First-principles data

formula & symmetry & system & theory & formation energy from the elements [eV atom⁻¹] \\
\hline
orthorhombic AgTaS$_3$ & Pnma, no. 62 & - & r²SCAN & -0.8 \\
rhombohedral TlLa$_3$O$_5$ & R$\bar{3}$m, no. 166 & - & r²SCAN & -3.2 \\
monoclinic Gd$_8$RuTa$_7$O$_{32}$ & C2, no. 5 & - & r²SCAN & -3.3 \\
LaYTi2S6 & P21/m & no spin & r²SCAN & -2.0 \\
trigonal Ga$_2$AlGe$_3$As$_3$O$_{18}$ & P312, no. 149 & - & r²SCAN & -1.8 \\
InS2 & P-3m1 & - & optB86b-vdW & -0.3 \\
trigonal Cu$_3$Sn$_2$Sb$_2$ & P$\bar{3}$m1, no. 164 & - & r²SCAN & 0.1 \\
orthorhombic Sc$_5$PS$_4$ & Immm, no. 71 & - & r²SCAN & -2.1 \\